Calculated properties

At the HSE06 ΔSCF on r2SCAN geometries level, the (Sb_Si + N_i) complex in diamond cubic silicon (charge +2, atom: Sb with 4 Si at 2.57 to 2.69 Å, part of the defect) (remark: such values missed their lab check, which had only other elements; one k-point can split like atoms by about 0.3 eV) shows a Sb 3d XPS chemical shift vs. Sb on the Si site (q = +1) of 0.29 eV. At the r2SCAN ΔSCF level, the point defect Sb_Si in β-silicon nitride (charge -1, atom: Sb with 4 N at 2.04 to 2.53 Å, part of the defect) (remark: such values missed their lab check, which had only other elements) shows a Sb 3d XPS chemical shift vs. Sb on the Si site (q = +1) of -2.58 eV, an initial-state component of the Sb 3d XPS chemical shift, referenced to antimony substituting for silicon in the +1 charge state of -2.63 eV and a core-hole screening contribution to the Sb 3d binding-energy shift with respect to substitutional Sb_Si with charge +1 of 0.05 eV.